Computed values

formula; symmetry; functional; computed energy gap [eV]
Cd₄S₄HCl; #11; DFT-HSE06; 2.60
NiAsP; #9; DFT-HSE06; 1.19
K2HgGeS4; I-42m; DFT-HSE06; 3.20
Pd₂PBr; #115; DFT-HSE06; 0.00